DFT results

formula & symmetry & case & theory & remark & workfunction [eV] \\
\hline
Mn/Rh(111) surface alloy with 0.25 ML Mn in the top layer & - & - & DFT-PBEsol & the added element's arrangement is assumed & 5.11 \\
Co(0001) with a quarter monolayer of O & - & - & RPBE & the added element's arrangement is assumed & 5.34 \\
WAl$_5$ & P6$_3$22 & (10$\bar{1}$1) face, outer planes as cut: W/Al/W/Al at depths of 0.0/0.3/0.6/0.9 Å & r2SCAN+rVV10//rev-vdW-DF2 & not checked against measurements & 3.98 \\
Mo/Cu(100) surface alloy with 0.25 ML Mo in the top layer & - & - & DFT-PBEsol & the added element's arrangement is assumed & 4.53 \\